First-principles data

[DFT (r2SCAN)] MgPt4Pd4 (I4/mmm): DOS near EF (about ±0.4 eV) = 0.963 states/eV per atom